Task: estimate the result of a mean-field microkinetic model on optB88-vdW//rev-vdW-DF2 (worse than guessing on published processes) for thermal Ni ALD on Ni(111) with Ni(iPr-dad)2 as the precursor and HCOOH as the co-reactant (doses: 10 Pa for 2 s then 100 Pa for 10 s, with 5 s purges, iPr-dad: 1,4-diisopropyl-1,4-diazabutadiene) (remark: this model missed its lab check; the model has no sink for the precursor's carbon, so any that stays limits growth; no growth of Ni, with solid C favoured; that may be false, as this functional puts deposition too far uphill).
Answer: net Ni growth per cycle at 100 °C 0.00 atoms/nm², net Ni growth per cycle at 200 °C 0.00 atoms/nm² and net Ni growth per cycle at 300 °C 0.15 atoms/nm²

Q: What does a mean-field microkinetic model on r2SCAN+rVV10//rev-vdW-DF2 (worse than guessing on published processes) give for NiAl thermal ALD on Al/Ni-terminated NiAl(110) using sequential Ni(CO)4, Al(N(CH3)2)3 and H2 pulses (doses: 10 Pa for 2 s then 100 Pa for 10 s then 100 Pa for 10 s, with 5 s purges) (remark: this model missed its lab check; growth from the precursor alone may be false; the model has no sink for the precursor's carbon, so any that stays limits growth; unlimited, CVD-like growth from an endless supply of gas, off the film's composition, with solid C favoured)?
A: The net Ni growth per cycle at 400 °C is 160000 atoms/nm².